| Crystal | Functional | Remark | Result |
|---|---|---|---|
| P6/mmm ZrB2(10-11) on Im-3m Nb(110) | r2SCAN+rVV10 | - | work of interfacial separation 4.61 J m-2; minimum distance across the interface d_min 2.40 Å; contact potential difference Φ(film) − Φ(substrate) -0.484 eV |
| Zn3P2(101)/InP(111)B stack, lattice match 3 | r2SCAN+rVV10 | - | work of interfacial separation 1.39 J m-2; minimum distance across the interface d_min 2.28 Å; interfacial dipole shift -0.246 eV |
| ZnTe(110)/cubic CdSe(110) stack | r2SCAN+rVV10 | - | work of interfacial separation 0.936 J m-2; minimum distance across the interface d_min 2.45 Å; interfacial dipole shift 0.0101 eV |
| Mg(0001)/PtSn2(111) stack | r2SCAN+rVV10 | - | work of interfacial separation 1.15 J m-2; minimum distance across the interface d_min 2.77 Å; contact potential difference Φ(film) − Φ(substrate) -0.453 eV |
| HfW2(110)/AlN(11-20) stack | r2SCAN+rVV10 | this method failed a lab check: work of separation | work of interfacial separation 2.92 J m-2 |
| PbZrO3(100)/B6P(10-11) stack | r2SCAN+rVV10 | - | work of interfacial separation 1.02 J m-2; minimum distance across the interface d_min 1.44 Å; interfacial dipole shift -1.26 eV |
| MgO(100)/ZrCl2(0001) stack | r2SCAN+rVV10 | - | work of interfacial separation 0.332 J m-2; minimum distance across the interface d_min 3.04 Å; interfacial dipole shift 0.341 eV |
| Ba3TiS5(001)/PtGeSe(010) stack | r2SCAN+rVV10 | - | work of interfacial separation 0.763 J m-2; minimum distance across the interface d_min 2.46 Å; interfacial dipole shift -2.31 eV |
| ZrSiS(001)/hexagonal BN(0001) stack | r2SCAN+rVV10 | this method failed a lab check: work of separation | work of interfacial separation 0.338 J m-2 |
| Pm-3m ThTe(110) on P212121 Ag2SiO3(001) | r2SCAN+rVV10 | this method failed a lab check: work of separation | work of interfacial separation 2.65 J m-2 |
| SiO2(100) (P43212)/Bi2Te2Se(0001) stack | r2SCAN+rVV10 | - | work of interfacial separation 0.867 J m-2; minimum distance across the interface d_min 2.16 Å; interfacial dipole shift 1.37 eV |
| I4/mmm Mn3Ga(001) on Im-3m W(110) | r2SCAN+rVV10 | - | work of interfacial separation 5.34 J m-2; minimum distance across the interface d_min 2.59 Å; contact potential difference Φ(film) − Φ(substrate) -0.674 eV |
| ZrIr3(100)/Sr3Ti2O7(001) stack | r2SCAN+rVV10 | this method failed a lab check: work of separation | work of interfacial separation 2.44 J m-2 |
| P-31m Ta2N(11-2-1) on P-3m1 Ta2C(01-11) | r2SCAN+rVV10 | - | work of interfacial separation 5.62 J m-2; minimum distance across the interface d_min 2.15 Å; contact potential difference Φ(film) − Φ(substrate) -0.219 eV |
| Pb3O4(100)/BaSnO3(110) stack | r2SCAN+rVV10 | - | work of interfacial separation 1.38 J m-2; minimum distance across the interface d_min 2.06 Å; interfacial dipole shift -0.148 eV |
| BiF3(101)/InSe(0001) (P63/mmc) stack | r2SCAN+rVV10 | - | work of interfacial separation 0.288 J m-2; minimum distance across the interface d_min 2.90 Å; interfacial dipole shift 0.468 eV |
| HfTe5(010)/Bi4O7(100) stack, lattice match 2 | r2SCAN+rVV10 | this method failed a lab check: work of separation | work of interfacial separation 0.247 J m-2 |
| P21/c XeF4(11-1) on P4/nmm PrOI(001) | r2SCAN+rVV10 | - | work of interfacial separation 0.150 J m-2; minimum distance across the interface d_min 3.14 Å; interfacial dipole shift 0.0255 eV |
| I4/mmm CaO2(001) on R-3m NaRhO2(0001) | r2SCAN+rVV10 | - | work of interfacial separation 0.494 J m-2; minimum distance across the interface d_min 2.42 Å; interfacial dipole shift 0.475 eV |
| In(001)/Na(100) stack | r2SCAN+rVV10 | - | work of interfacial separation 0.884 J m-2; minimum distance across the interface d_min 3.06 Å; contact potential difference Φ(film) − Φ(substrate) 1.39 eV |
| MgAl2C2(0001)/BaSnO3(100) stack | r2SCAN+rVV10 | - | work of interfacial separation 2.30 J m-2; minimum distance across the interface d_min 1.85 Å; interfacial dipole shift 0.261 eV |
| Ag(110)/Ge2As2Te5(0001) stack | r2SCAN+rVV10 | this method failed a lab check: work of separation | work of interfacial separation 0.927 J m-2 |
| Zr5Al3C(10-10)/CoSi2(111) stack | r2SCAN+rVV10 | - | work of interfacial separation 3.11 J m-2; minimum distance across the interface d_min 2.32 Å; contact potential difference Φ(film) − Φ(substrate) -0.654 eV |
| P4/mmm TaRu(101) on P63/mmc Ti(10-10) | r2SCAN+rVV10 | - | work of interfacial separation 5.33 J m-2; minimum distance across the interface d_min 2.56 Å; contact potential difference Φ(film) − Φ(substrate) 0.741 eV |
| Pnma SrSnO3(001) on P42/mnm SnO2(100) | r2SCAN+rVV10 | - | work of interfacial separation 2.32 J m-2; minimum distance across the interface d_min 2.00 Å; interfacial dipole shift -1.69 eV |
| P4/mmm Sr2Nb5O9(001) on P3121 Te(10-10) | r2SCAN+rVV10 | this method failed a lab check: work of separation | work of interfacial separation 0.920 J m-2 |
| MnO(100)/Rh2S3(100) stack | r2SCAN+rVV10 | - | work of interfacial separation 0.941 J m-2; minimum distance across the interface d_min 2.50 Å; interfacial dipole shift -1.30 eV |
| FeAl6(001)/Hf5Te4(110) stack | r2SCAN+rVV10 | - | work of interfacial separation 1.21 J m-2; minimum distance across the interface d_min 2.67 Å; contact potential difference Φ(film) − Φ(substrate) 1.13 eV |
| Fd-3m C(100) on P-3m1 La2O3(01-11), fit 2 | r2SCAN+rVV10 | - | work of interfacial separation 2.70 J m-2; minimum distance across the interface d_min 1.26 Å |
| Fm-3m GeTe(100) on Ibam Ba2ZnAs2(010) | r2SCAN+rVV10 | - | work of interfacial separation 0.759 J m-2; minimum distance across the interface d_min 2.56 Å; interfacial dipole shift 1.89 eV |
| Pm-3m TaIr3(110) on Cmcm Sr3Sn2O7(100) | r2SCAN+rVV10 | this method failed a lab check: work of separation | work of interfacial separation 1.67 J m-2 |
| LiC(101)/AlN(10-10) stack | r2SCAN+rVV10 | - | work of interfacial separation 1.17 J m-2; minimum distance across the interface d_min 1.95 Å; interfacial dipole shift -1.04 eV |